Calculated properties

Mn6AlBSb (P-6) was studied in LDA, where its DOS within ~0.2 eV of E$_F$ equals 1.142 states/eV per atom, its spin polarization ratio near the Fermi energy equals 31.58 % and its largest local magnetic moment (spin contribution) equals 2.189 μB.